HSE06 predicts that monoclinic Ba2Ca2Cd2AsPBi2 (space group Cm) has a formation energy referenced to the Cmc21 phases of BaCaCdAsBi and BaCaCdPBi of 0.839 meV atom⁻¹.